{"compound": "cubic HgCsCl3", "space_group": "Pm-3m, No. 221", "method": "DFT-r2SCAN", "remark": "without LO-TO splitting", "maximum zone-center phonon frequency (no LO-TO splitting) [cm^-1]": 213}